{"formula": "oxygen vacancy in amorphous indium–zinc oxide (In:Zn atomic ratio 1:1)", "case": "Δμ = 0 relative to ½O2, EF = CBM, sample 2 with 162 atoms", "xc": "HSE06 (relaxed in HSE06)", "remark": "a learned potential made the glass; not checked against measurements", "formation energy at the most stable site (charge +2) [eV]": 1.61, "formation energy at the most stable site (charge 0) [eV]": 2.01}
{"formula": "gas-phase negative ion formation via e⁻ + SeOF → SeF + O⁻", "xc": "PBE0-D3(BJ)//ωB97X-D3(BJ)", "remark": "not checked against measurements", "thermochemical threshold energy at 0 K [eV]": 2.98}
{"formula": "bare Ru(0001)", "case": "reaction [C4H7O]* + Hf(NMe2)4 → NMe2* + [C4H7O]Hf(NMe2)3* (Hf(NMe2)4 = tetrakis(dimethylamido)hafnium) at a full inhibitor layer of butanal (bound by butanal → C4H7O* + ½ H2; 3.8 per nm²), 1.57 nm² cell", "xc": "r²SCAN+rVV10", "remark": "not checked against measurements", "reaction energy (from the separated reactants to the adsorbed products) [eV]": -0.27}
{"formula": "W(CO)6 on the fluorinated (001) surface of monoclinic HfO2 carrying 7.6 bridging F atoms per nm²", "case": "molecular adsorption, coverage 0.95 nm⁻²", "xc": "r²SCAN+rVV10", "remark": "one of several forms of this termination; the surface is metastable, as it has a lower form", "shortest bond from adsorbate O to surface Hf [Å]": 2.50, "largest change in W-C bond length on adsorption [Å]": -0.024, "largest change in C-O bond length on adsorption [Å]": 0.012}
{"formula": "W(110) with adsorbed PH3 and no other surface species or termination layer", "case": "coverage 0.88 per nm², reacted: split into PH (on W) and 2 × H (on W), 2 P-H bonds opened", "xc": "vdW-DF2", "remark": "the same calculation in r2SCAN+rVV10 missed its lab check; other products may be lower", "reactive adsorption energy from the gas (negative if exothermic) [eV]": -2.72}
{"formula": "the Σ21 (4-21)[11-2] symmetric tilt grain boundary in fcc Ag", "xc": "LAK + Landauer transport", "remark": "the same calculation in r2SCAN missed its lab check", "specific resistance [fΩ m²]": 0.102, "mean electron reflection probability [%]": 8.28, "Landauer conductance per area [×10¹⁵ S/m²]": 0.8093}
{"formula": "Sc on Mo's site in free-standing monolayer 2H-MoTe2", "xc": "r²SCAN+rVV10", "remark": "such values missed their lab check", "transition level above valence band (0/-1) [eV]": 0.59, "transition level below conduction band (0/-1) [eV]": 0.59, "transition level relative to the vacuum level (0/-1) [eV]": -4.49, "transition level above valence band (-1/-2) [eV]": 1.25, "transition level below conduction band (-1/-2) [eV]": -0.08, "transition level relative to the vacuum level (-1/-2) [eV]": -3.82}
{"formula": "amorphous multicomponent oxide with In, Ga and Zn cations in a mole ratio of 4:2:3", "case": "O atom (bonded to 2 In and 1 Ga at 1.87 to 2.07 Å), melt-quench model no. 6, without defects", "xc": "HSE06 on r²SCAN geometries", "remark": "such values missed their lab check; a learned potential made the glass", "quadrupole coupling C_Q of ¹⁷O [MHz]": 6.17}
{"formula": "Fe–Au pair (neutral atoms, isolated)", "case": "lowest electronic state found, head-on collision, vs. center-of-mass energy", "xc": "scalar-relativistic ωB97M-V", "remark": "not checked against measurements", "distance of closest approach (at 1 eV) [Å]": 1.907, "distance of closest approach (at 3 eV) [Å]": 1.800, "distance of closest approach (at 10 eV) [Å]": 1.607, "distance of closest approach (at 30 eV) [Å]": 1.376, "distance of closest approach (at 100 eV) [Å]": 1.100, "distance of closest approach (at 300 eV) [Å]": 0.869}
{"formula": "Si3Ge (P-4m2) at a substitutional As doping level of 1.5×10²¹/cm³ (12.5% of Ge positions)", "case": "ordered alloy, periodically repeated neutral dopants, lattice constants fixed at the undoped r2SCAN values, no SOC", "xc": "LAK on r²SCAN geometries", "remark": "the same calculation in HSE06 missed its lab check", "calculated change in the band gap on doping (between the host-like band edges) [eV]": -0.107}
{"formula": "(La, Mo) co-doped rutile TiO2 with 2 La and 1 Mo on Ti sites in 8 formula units", "case": "most stable ordering identified (P1), optimized at zero stress, undistorted rutile axes labeled so that a ≤ b", "xc": "GGA-PBEsol", "remark": "the same calculation in PBEsol on the r2SCAN+rVV10 structure missed its lab check; the rutile cell is partly reconstructed", "optical permittivity along a": 5.12, "optical permittivity along b": 5.03, "optical permittivity along c": 5.37}
{"formula": "dysprosia", "sg": "Ia-3", "case": "interstitial nitrogen atom", "xc": "HSE", "remark": "a lower state may be missing; the guest may have taken a host atom's site; a further charge may be stable; this method missed its lab check", "lowest stable charge [e]": -3}
{"formula": "zinc blende Al0.83Sc0.17N with In on 16.7% of the cation sites", "case": "stress-free, one quasi-random Al32Sc8In8N48 cell", "xc": "r²SCAN+rVV10", "volume per cation site [Å³]": 23.51}
{"formula": "InGaZnO4 in the amorphous state", "case": "O atom (bonded to 1 In, 1 Ga and 1 Zn; 2.99 Å from the defect) at interstitial H (charge -1; as a hydroxyl; nearest metals Zn at 2.2 Å, Zn at 2.4 Å, In at 2.8 Å, Ga at 2.9 Å and Zn at 3.1 Å)", "xc": "HSE06 on r²SCAN geometries", "remark": "such values missed their lab check; a learned potential made the glass; metals trap two of the electrons, and in HSE06 such forms are almost never as stable as charge +1; includes a lasting rearrangement of the glass", "quadrupole coupling C_Q of ¹⁷O [MHz]": 4.34}
{"formula": "gas-phase reaction BH2(nPr) → BH3 + propene", "xc": "ωB97M(2)//PBE0-D3(BJ)", "remark": "not checked against measurements", "reaction enthalpy at 298 K [kJ/mol]": 130.1}
{"formula": "gaseous SiMe", "case": "name: methylsilicon", "xc": "ωB97X-D3(BJ)", "zero-point energy [eV]": 0.938, "lowest harmonic wavenumber [cm-1]": 520, "highest harmonic wavenumber [cm-1]": 3126}
{"formula": "an intermediate of the gas-phase oxidative addition IrCl3 + H2 → IrH2Cl3", "case": "triplet, with both the old and the new bonds", "xc": "PW6B95-D3(BJ)//ωB97X-D3(BJ)", "remark": "not checked against measurements; strong spin-orbit coupling is left out", "enthalpy at 298 K relative to the separated reactants [kJ/mol]": -58.2}
{"formula": "an isolated pair of neutral In and Sn atoms", "case": "lowest electronic state found, head-on collision, by centre-of-mass energy", "xc": "scalar-relativistic LDA", "remark": "not checked against measurements", "distance of closest approach (at 1000 eV) [Å]": 0.723, "distance of closest approach (at 3000 eV) [Å]": 0.523}
{"formula": "I–Cs pair (neutral atoms, isolated)", "case": "best candidate found for the electronic ground state", "xc": "scalar-relativistic r²SCAN", "highest occupied orbital energy (0.8 Å apart) [eV]": -3.91, "highest occupied orbital energy (0.9 Å apart) [eV]": -3.29, "highest occupied orbital energy (1 Å apart) [eV]": -3.05, "highest occupied orbital energy (1.1 Å apart) [eV]": -2.33, "highest occupied orbital energy (1.2 Å apart) [eV]": -2.29, "highest occupied orbital energy (1.3 Å apart) [eV]": -2.07}
{"formula": "wurtzite CoO(0001) with 5.7 bridging OH per nm² (a model of cobalt's native oxide)", "case": "reaction O-H* + HfCl4 → O-HfCl3* + HCl at a full inhibitor layer of acetic acid (bound by AcOH + OH* → C2H3O2* + H2O; 5.7 per nm²), less one molecule per cell,, 1.40 nm² cell", "xc": "rev-vdW-DF2//r²SCAN+rVV10", "remark": "not checked against measurements; from a constrained structure, not a true saddle; the products lie above the transition state; this method nearly closes the oxide's gap", "transition-state energy (relative to the separated reactants) [eV]": -0.97, "shift of the transition-state energy by the inhibitor (inhibited less uninhibited surface, each at its best site) [eV]": 1.09}
{"formula": "borazine adsorbed on hydroxylated α-Al2O3(0001), with 15.3 bridging OH per nm²", "case": "molecular adsorption, coverage 0.73 nm⁻²", "xc": "HSE06-D3//r²SCAN+rVV10", "remark": "not checked against measurements", "adsorption energy (negative if bound) [eV]": -0.61}
{"formula": "rock-salt lanthanum monotelluride", "xc": "RPBE + Boltzmann transport with electron-phonon scattering", "remark": "the same calculation in r2SCAN missed its lab check; without dispersion, so weakly bound layers or chains may lie too far apart", "phonon-limited resistivity at 295 K [μΩ cm]": 32.7, "electron mean free path at 295 K, as ρλ over the phonon-limited resistivity [nm]": 4.38}
{"formula": "model Ru native oxide: disordered RuO2 overlayer on Ru(0001), 3.8 OH per nm²", "case": "reaction MoCl5 → MoCl4* + Cl* at a full inhibitor layer of (dimethylamino)trimethylsilane (bound by SiMe3(NMe2) + H* → SiC3H9* + C2H7N; 2.5 per nm²), less one molecule per cell,, 10 Pa gas pressure, 1.57 nm² cell", "xc": "transition-state theory on r²SCAN+rVV10", "remark": "not checked against measurements; one patch of a glass that a learned potential made; with estimated vibrations", "Arrhenius activation energy of the reaction from the adsorbed state (400 °C) [eV]": 0.18, "log10 of the prefactor of the reaction from the adsorbed state in s⁻¹ (400 °C)": 13.2, "log10 of the rate constant of the reaction from the adsorbed state in s⁻¹ (400 °C)": 11.9, "log10 of the reverse rate constant in s⁻¹ (400 °C)": 12.1, "log10 of the forward rate per site in s⁻¹, ignoring the reverse reaction (400 °C)": 4.1}
{"formula": "gas-phase reaction SiMe3(SiMe3) → SiMe3 + SiMe3", "xc": "ωB97M(2)//PBE0-D3(BJ)", "bond dissociation enthalpy at 298 K [kJ/mol]": 333.2}
{"formula": "bilayer of GaSe-type Ga2SSe (Se-Ga-Ga-S from the bottom) on H-MoTe2 in AbA CbbC stacking", "case": "sites labeled bottom to top, uppercase for anions and lowercase for cations, strained to the same lattice parameter", "xc": "optB86b-vdW", "remark": "not checked against measurements", "electrostatic potential step (vacuum above minus below) [mV]": -204.3, "interlayer shear mode of rigid layers [cm-1]": 11.9, "interlayer breathing mode of rigid layers [cm-1]": 23.8}
{"formula": "amorphous multicomponent oxide with In, Ga and Zn cations in a mole ratio of 4:1:1", "case": "O atom (bonded to 3 In; 3.55 Å from the defect) at an O vacancy (charge 0; the missing O was bonded to 3 In and 1 Zn; nearest metals In at 1.9 Å, In at 2.0 Å, In at 2.4 Å, Zn at 2.7 Å and Ga at 3.6 Å)", "xc": "HSE06 on r²SCAN geometries", "remark": "such values missed their lab check; a learned potential made the glass; it may ionize in a larger cell; the sign means little, as η is near 1", "quadrupole coupling C_Q of ¹⁷O [MHz]": 5.14}
{"formula": "NH3-induced Si–Si bond scission in the silicon model cluster Si(OH)3–SiH3 in the aqueous phase", "case": "associative pathway, 3 additional explicit waters, etchant concentration 1 mol/L", "xc": "r²SCAN-D4/SMD//B3LYP-D4", "remark": "this method missed its lab check", "Gibbs energy of the product complex relative to the separated reactants (25 °C) [kJ/mol]": -62.4}
{"formula": "a-InGaO (In:Ga = 1:1)", "case": "Ga atom (with a share of the trapped electrons; neighbours O at 1.84 and 1.86 Å; nearest metal In at 2.76 Å; 2.09 Å from the defect) at an O vacancy holding one H (charge -1; as H on metal; the missing O was bonded to 1 In and 2 Ga; nearest metals Ga at 1.9 Å, Ga at 2.1 Å, In at 2.2 Å, In at 3.5 Å and Ga at 3.7 Å)", "xc": "r²SCAN", "remark": "such values missed their lab check; a learned potential made the glass; metals trap two of the electrons, and in HSE06 such forms are almost never as stable as charge +1", "quadrupole coupling C_Q of ⁷¹Ga [MHz]": 52.8, "field-gradient asymmetry η": 0.31}
{"formula": "a free-standing (011) film of 8 cation layers cut from polar orthorhombic (Pca21) Hf0.5Zr0.5O2", "case": "polar axis c, Hf and Zr in alternate planes, at -3% biaxial strain, bare, faces named by its polarization as cut", "xc": "LDA on r²SCAN+rVV10 geometries", "remark": "not checked against measurements; the film left that phase as it relaxed, and what it became depends on the search", "excess energy per surface area (mean of both faces, relative to the equally strained crystal) [J/m²]": 1.424, "energy relative to the bulk monoclinic (P21/c) phase without strain [meV per cation]": 466.9, "vacuum level at the polarization's positive face minus that at its negative face [eV]": 0.00}
{"formula": "MoCp(CO)2 adsorbed on Mo(111)", "xc": "rev-vdW-DF2", "shortest bond from adsorbate Mo to surface Mo [Å]": 2.64, "shortest bond from adsorbate C to surface Mo [Å]": 2.07, "shortest bond from adsorbate O to surface Mo [Å]": 2.19, "longest Mo-C bond length within the adsorbate [Å]": 2.44, "longest C-C bond length within the adsorbate [Å]": 1.51, "C-O bond length within the adsorbate [Å]": 1.32}
{"formula": "gaseous SiH2Br", "case": "name: bromosilyl radical", "xc": "ωB97M-V//ωB97X-D3(BJ)", "Si 3p share of the extra electron's orbital in the relaxed anion [%]": 56, "Si 3s share of the extra electron's orbital in the relaxed anion [%]": 21, "Br 4p share of the extra electron's orbital in the relaxed anion [%]": 13, "H 1s share of the extra electron's orbital in the relaxed anion [%]": 8, "root-mean-square radius of the extra electron's orbital in the relaxed anion [Å]": 1.9}
{"formula": "free-standing (110) film of 3 cation layers cut from zinc blende (F-43m) AlN", "case": "orientation given in the axes of a 4.4 × 4.4 × 4.4 Å cell, both faces clean", "xc": "HSE06 on r²SCAN+rVV10 geometries", "remark": "this method missed its lab check; the k-mesh can miss a band edge", "ionisation energy (from the bulk band edge, mean of both faces) [eV]": 6.73}